Computed values

PtHfMoS6 (P3m1) by PET-OMat-S (machine-learned potential) (remark: doubtful: it includes the strain energy of another functional's geometry) => formation enthalpy -0.79 eV atom⁻¹
B₂PAs (No. 160) by r2SCAN-L => cell volume per atom 12.7 Å3/atom
AgNa2AsS4 (Pmn21) by PBEsol => hole effective mass (harmonic mean over directions) 1.093 m₀
Ti8MnWCo2 (C2/m), +4.5% shear strain between [100] and [010] by PBEsol => near-Fermi-level density of states (DOS, window half-width ≈ 0.4 eV) 1.310 states/eV per atom, ΔE vs. the undeformed cell 7.577 meV/atom, shear stress τ 3.732 GPa
Ba₃CdO₄ (No. 65) by HSE06 => ρ_calc 6.233 g/cm3, unit cell dimension b 10.23 Å, length of lattice vector c 3.960 Å, avg. NN distance at the Cd site (6 neighbors) 2.665 Å
HfWCN (No. 156) by r2SCAN+rVV10 => near-Fermi-level density of states (DOS, window half-width ≈ 0.2 eV) 0.305 states/eV per atom
InAl4P4Sb (R3m), +3% biaxial strain in the (0001) plane, other dimensions held by r2SCAN => average electron effective mass 0.38 m₀
SbRuO₃ (No. 221) by MACE-MPA-0 (machine-learned potential) => G_Hill 21.34 GPa, modulus of elasticity (Hill average) 61.81 GPa, elastic constant C11 272.3 GPa, elastic constant C12 163.5 GPa, elastic constant C44 10.04 GPa, Poisson's ratio νH in the Hill approximation 0.448